Calculated properties

crystal; system; theory; remark; Rh 3d5/2 core-level binding energy relative to EF (calibrated against one experimental peak) [eV]; EB(Rh 3d5/2) − EB(substrate Rh 3d5/2) [eV]; initial-state contribution to the Rh 3d5/2 core-level shift relative to the substrate peak [eV]; final-state (screening) contribution to the Rh 3d5/2 binding energy shift from the substrate line [eV]
clean Rh(111); "surface Rh atom (bonded to 9 Rh, and to C and Cr of the adsorbate; level with the adsorbate-free surface's top heavy atom; one of 3 alike) beside reacted Cr(CO)6 (split into C4CrO4 (on Rh) and 2 × CO (on Rh)), θ = 1.01 nm⁻²"; r2SCAN ΔSCF on r2SCAN+rVV10 geometries; "its lab check passed, but had no case like this; other products may be lower"; 307.26; 0.04; -0.16; 0.20